DFT results

RbAgH₂Br₄(0 1 0) surface in I222, #23, 4.0 Å film by GW (G₀W₀@PBEsol) -> calculated minimum direct band gap 6.622 eV